Simulation summary

LDA (VWN) run on Ru6PtNi2 (P-3m1, No. 164), at 6 GPa finished: DOS near E_F (about ±0.2 eV) = 1.254 states/eV per atom
PBEsol run on Al5SeS4 (Immm, No. 71), on the lattice of Sc5SeS4 finished: DOS near E_F (about ±0.2 eV) = 0.434 states/eV per atom
BEEF-vdW run on Mg3Ni2In2 (R-3m, No. 166) finished: DOS near E_F (about ±0.2 eV) = 0.344 states/eV per atom
r2SCAN run on Ta4Ni (I4/m, No. 87) finished: DOS near E_F (about ±0.2 eV) = 1.046 states/eV per atom, Hill shear modulus = 46.55 GPa, VRH Young's modulus = 129.8 GPa, C11 = 266.7 GPa, C12 = 174.8 GPa, C13 = 173.0 GPa
HSE06 run on GdScP2 (R-3m, No. 166) finished: DOS near E_F (about ±0.2 eV) = 0.076 states/eV per atom, DOS spin polarization near E_F = 19.63 %, largest on-site spin moment = 6.885 μ_B
WC run on SrAg4Zn (P-6m2, No. 187), +1% biaxial strain in the (0001) plane (remark: doubtful) finished: DOS near E_F (about ±0.2 eV) = 0.447 states/eV per atom
PBEsol run on Hf2TiW3C2 (P3m1, No. 156), +0.75% biaxial strain in the (0001) plane finished: DOS near E_F (about ±0.2 eV) = 0.953 states/eV per atom, elastic strain energy = 1.761 meV atom⁻¹, half-trace of the in-plane stress tensor (compression negative) = 2.808 GPa
HSE06+D3(BJ) run on 1T-SiTe2 (P-3m1, No. 164), -1.5% uniaxial strain along [11-20] (remark: doubtful: the k-mesh, or the interpolation on it, may be too coarse) finished: DOS near E_F (about ±0.2 eV) = 0.308 states/eV per atom, mean magnitude of the group velocity on the Fermi surface = 5.681 10⁵ m/s
r2SCAN run on YGe3 (Cmcm, No. 63), at 4 GPa finished: DOS near E_F (about ±0.2 eV) = 0.277 states/eV per atom
HSE06 run on Ir2NiCuAl4 (Amm2) finished: DOS near E_F (about ±0.2 eV) = 0.214 states/eV per atom
BEEF-vdW run on IrCoRhAl4 (Amm2, No. 38), +2% biaxial strain in the (001) plane, other dimensions held finished: DOS near E_F (about ±0.2 eV) = 0.483 states/eV per atom, elastic strain energy = 12.88 meV atom⁻¹, half-trace of the in-plane stress tensor (compression negative) = 6.840 GPa
revTPSS run on BaAuSn3 (I4mm, No. 107), -1% biaxial strain in the (001) plane finished: DOS near E_F (about ±0.2 eV) = 0.256 states/eV per atom
r²SCAN+rVV10 run on NiAgCu6 (P2/m, No. 10), at 5 GPa finished: DOS near E_F (about ±0.2 eV) = 0.337 states/eV per atom
HISS run on Sr2IrRhZn4 (Amm2, No. 38), +2.25% shear strain between [001] and [100] finished: DOS near E_F (about ±0.2 eV) = 0.415 states/eV per atom, elastic strain energy = 0.484 meV atom⁻¹, shear stress component = 0.315 GPa
AM05 run on Y2CoMnCSi2 (Cm, No. 8), -2% uniaxial strain along [001] finished: DOS near E_F (about ±0.2 eV) = 0.423 states/eV per atom
PBEsol+SOC run on CsKMoBr6 (F-43m), on the lattice of CsKUBr6 finished: DOS near E_F (about ±0.2 eV) = 0.678 states/eV per atom, largest on-site spin moment = 1.638 μ_B, max. abs. orbital moment on a single atom = 0.177 μ_B
BEEF-vdW run on Mg4RuAu3 (P4/mmm, No. 123) finished: DOS near E_F (about ±0.2 eV) = 0.576 states/eV per atom
optPBE-vdW run on NiCu6Zn (P4/mmm, No. 123), +1.5% biaxial strain in the (001) plane, other dimensions held finished: DOS near E_F (about ±0.2 eV) = 0.375 states/eV per atom, elastic strain energy = 4.120 meV atom⁻¹, half-trace of the in-plane stress tensor (compression negative) = 3.786 GPa
AM05 run on RhGe (F-43m, No. 216) finished: DOS near E_F (about ±0.2 eV) = 0.389 states/eV per atom, mean magnitude of the group velocity on the Fermi surface = 8.430 10⁵ m/s, energy relative to the Pnma phase = 668.2 meV atom⁻¹
PBEsol+SOC run on BaSrScRuO6 (F-43m, No. 216) (remark: not the ground state) finished: DOS near E_F (about ±0.2 eV) = 0.288 states/eV per atom, largest on-site spin moment = 1.668 μ_B, max. abs. orbital moment on a single atom = 0.031 μ_B
PBEsol run on VCu7Ge2 (I4/mmm, No. 139), on the lattice of VPt7Ge2 finished: DOS near E_F (about ±0.2 eV) = 0.622 states/eV per atom, DOS spin polarization near E_F = 25.46 %, largest on-site spin moment = 2.149 μ_B
TM run on TaRh (P4/mmm, No. 123) finished: DOS near E_F (about ±0.2 eV) = 0.745 states/eV per atom, mean magnitude of the group velocity on the Fermi surface = 6.286 10⁵ m/s
PBEsol run on BaIr2Tl5 (Immm, No. 71), at 3 GPa finished: DOS near E_F (about ±0.2 eV) = 0.444 states/eV per atom
rVV10 run on VNi2Se6 (C2/m) finished: DOS near E_F (about ±0.2 eV) = 0.583 states/eV per atom, DOS spin polarization near E_F = 42.92 %, Hill shear modulus = 8.04 GPa, VRH Young's modulus = 22.67 GPa, largest on-site spin moment = 1.282 μ_B, VRH Poisson's ratio = 0.409